Computed values

An interstitial Li atom in shcherbinaite (vanadium pentoxide) was studied in r2SCAN+rVV10 with HSE06 band edges (remark: further charges may be stable), where its zero phonon line (hole capture at charge 0) equals 2.85 eV, its relaxation energy (hole capture at charge 0) equals 0.38 eV, its mean phonon energy (hole capture at charge 0) equals 81 meV, its lower bound on the Huang Rhys factor (hole capture at charge 0) equals 4.7, its classical barrier to nonradiative capture (hole capture at charge 0) equals 3.96 eV and its emission peak if radiative (hole capture at charge 0) equals 2.47 eV. Within HSE06, a La atom occupying a Si lattice site in beta-silicon carbide is found to have a zero phonon line (hole capture at charge -1) of 1.35 eV, a relaxation energy (hole capture at charge -1) of 0.49 eV, a mean phonon energy (hole capture at charge -1) of 58 meV, a lower bound on the Huang Rhys factor (hole capture at charge -1) of 8.5, a classical barrier to nonradiative capture (hole capture at charge -1) of 0.38 eV and an emission peak if radiative (hole capture at charge -1) of 0.86 eV. An interstitial H atom in CuLaSe2 (space group P2_1/c) was studied in r2SCAN with HSE06 band edges, where its zero phonon line (electron capture at charge 0) equals 0.98 eV, its relaxation energy (electron capture at charge 0) equals 0.27 eV, its mean phonon energy (electron capture at charge 0) equals 51 meV, its classical barrier to nonradiative capture (electron capture at charge 0) equals 0.47 eV, its emission peak if radiative (electron capture at charge 0) equals 0.71 eV and its emission width at 300 K (electron capture at charge 0) equals 0.32 eV. Within r2SCAN with HSE06 band edges, a Co atom occupying a Ti lattice site in Ca2O8Ti3 (space group C2/m) (Wyckoff position 2a (0, 0, 0)) (remark: further charges may be stable) is found to have a zero phonon line (electron capture at charge 0) of 2.29 eV, a relaxation energy (electron capture at charge 0) of 0.77 eV, a mean phonon energy (electron capture at charge 0) of 75 meV, a lower bound on the Huang Rhys factor (electron capture at charge 0) of 10.3, a classical barrier to nonradiative capture (electron capture at charge 0) of 0.75 eV and an emission peak if radiative (electron capture at charge 0) of 1.52 eV. A Ba atom occupying a K lattice site in scheelite-type potassium pertechnetate was studied in r2SCAN with HSE06 band edges (remark: further charges may be stable; Its formation energy is below zero at every Fermi level, so either the crystal takes up this defect in bulk, or a competing phase that would limit it isn't listed), where its zero phonon line (hole capture at charge 0) equals 3.33 eV, its relaxation energy (hole capture at charge 0) equals 0.86 eV, its mean phonon energy (hole capture at charge 0) equals 82 meV, its lower bound on the Huang Rhys factor (hole capture at charge 0) equals 10.5, its classical barrier to nonradiative capture (hole capture at charge 0) equals 1.79 eV and its emission peak if radiative (hole capture at charge 0) equals 2.47 eV. A vacancy on the Al sublattice in AlGeLi (space group F-43m) was studied in r2SCAN with HSE06 band edges (remark: further charges may be stable), where its zero phonon line (hole capture at charge -2) equals 0.21 eV and its relaxation energy (hole capture at charge -2) equals 0.09 eV. An As atom occupying a Se lattice site in beta-gallium(III) selenide (Wyckoff position 4a (0.16, 0.08, 0.38)) was studied in r2SCAN with HSE06 band edges (remark: further charges may be stable), where its zero phonon line (electron capture at charge 0) equals 1.49 eV, its relaxation energy (electron capture at charge 0) equals 0.51 eV, its mean phonon energy (electron capture at charge 0) equals 18 meV, its lower bound on the Huang Rhys factor (electron capture at charge 0) equals 27.9, its classical barrier to nonradiative capture (electron capture at charge 0) equals 0.48 eV and its emission peak if radiative (electron capture at charge 0) equals 0.99 eV. A Dy atom occupying a Mg lattice site in Mg4Nb2O9 (space group P-3c1) (Wyckoff position 4d (1/3, 2/3, 0.31)) was studied in r2SCAN with HSE06 band edges (remark: further charges may be stable), where its zero phonon line (hole capture at charge 0) equals 4.33 eV, its relaxation energy (hole capture at charge 0) equals 1.08 eV, its mean phonon energy (hole capture at charge 0) equals 76 meV, its lower bound on the Huang Rhys factor (hole capture at charge 0) equals 14.2, its classical barrier to nonradiative capture (hole capture at charge 0) equals 2.44 eV and its emission peak if radiative (hole capture at charge 0) equals 3.25 eV.